DFT results

At the DFT-PBE level, the MoPt2-type VPt2 (0 0 1) surface (Immm) (4.2 Å film) shows a mean distance to the nearest neighbour of 2.735 Å, a distance between the film's outermost nuclei of 2.794 Å and a shortest distance between two atoms of 2.735 Å.
According to DFT-PBE, RhCo (P-6m2) has a density of states within about 0.2 eV of the Fermi level of 1.120 states/eV per atom, a mean Fermi velocity of 3.594 10⁵ m/s, a spin polarisation near the Fermi level of -12.70 % and a largest spin moment on one atom of 1.870 μB.